First-principles data

Calculations on the initial uptake of AlCl3 after the inhibitor aniline (100 Pa; a layer with a one-molecule gap in each cell wherever it stays) on bare W(110) versus amorphous SiO2 with 4.1 OH per nm² (precursor at 10 Pa) with transition-state theory on r²SCAN+rVV10 (no better than guessing on published processes) (remark: this method missed its lab check on sticking probabilities; first steps on ideal surfaces, not a film's selectivity; one patch of a glass that a learned potential made; the reference surface relaxed to a lower form; the slab has a lower form; this approach missed its lab check on selectivity; uptake on SiO2 may be too high; uptake on W(110) may be too high) yield a log10 of the W(110)/SiO2 uptake rate ratio at 150 °C of 0.0, a log10 of the W(110)/SiO2 uptake rate ratio at 250 °C of 0.0 and a log10 of the W(110)/SiO2 uptake rate ratio at 350 °C of 0.0.